First-principles data

| Formula | Space group | Theory | Result | measured |
|---|---|---|---|---|
| CaNi2Sb | R-3m | r²SCAN | resistivity times mean free path along worst axis 48.3 ×10⁻¹⁶ Ω m² | - |
| NaPbBiBr6 | P-31c | r2SCAN+rVV10 | volume 33.8 Å³ per atom | - |
| Ag4InGa4 | P42/nmc | r²SCAN | nearest neighbours (Ga–Ga) 2.66 Å; nearest neighbours (Ag–Ga) 2.67 Å; nearest neighbours (Ag–In) 2.89 Å | - |
| YMg3Sn6 | P2_1/m | r²SCAN | states at Fermi level with spin-orbit coupling 0.36 per eV per atom | - |
| Ca2Pt2Al3 | C2/m | r²SCAN | colour CIELAB (L*) 77; colour CIELAB (a*) 2; colour CIELAB (b*) 4; colour CIELAB (C*) 4 | - |
| cryolite-type Na3ScF6 | - | r²SCAN | mean Bader charge (Na) 0.91 e; mean Bader charge (Sc) 2.23 e; mean Bader charge (F) -0.82 e | - |
| K3Y2ScS6 | C2/m | r2SCAN+rVV10 | electron effective mass 0.66 electron masses | - |
| LaNbO4 | Cmc21 | r2SCAN shifted to the HSE06 gap | refractive index at 589 nm (along a) 2.24; refractive index at 589 nm (along b) 2.23; refractive index at 589 nm (along c) 2.20 | LaNbO4 (C2/c): refractive index 2.087 (at 589 nm, least principal value); LaNbO4 (fergusonite, C2/c): refractive index 2.187 (single crystal, greatest principal value) |
| InGeAsS | P3m1 | r2SCAN+rVV10 | field gradient Vzz (In) -11.2 ×10²¹ V/m²; field gradient's asymmetry (In) 0.00; quadrupole coupling size (In) 210 MHz; highest NQR line (In) 34.9 MHz; field gradient Vzz (Ge) -2.66 ×10²¹ V/m²; field gradient's asymmetry (Ge) 0.00 | - |
| C26H26Br2N4O2 | P-1 | r2SCAN+rVV10 | quadrupole coupling size (Br) 539 MHz; highest NQR line (Br) 271 MHz | - |
| Ti2CuAl | P4/mmm | r²SCAN | resistivity times mean free path along worst axis 18.8 ×10⁻¹⁶ Ω m²; spin polarisation of current -3 % | - |
| MgAg6Zn | P-6m2 | r²SCAN | colour CIELAB (L*) 96; colour CIELAB (a*) -1; colour CIELAB (b*) 7; colour CIELAB (C*) 7 | - |
| SrSc4In5 | P4/mmm | r²SCAN | reflectance (450 nm) 53 %; reflectance (550 nm) 55 %; reflectance (633 nm) 56 %; reflectance (650 nm) 57 % | - |
| BaAl4As2O12 | I4/m | r²SCAN | elastic constant (C16) -41.2 GPa | - |
| ZrCu6In6 | Immm | r²SCAN | field gradient Vzz (Zr) -2.44 ×10²¹ V/m²; field gradient's asymmetry (Zr) 0.36; quadrupole coupling size (Zr) 10.4 MHz; highest NQR line (Zr) 3.04 MHz | - |
| CsAsH | C2/m | r2SCAN+rVV10 | nearest neighbours (As–H) 1.54 Å; nearest neighbours (Cs–H) 3.10 Å | - |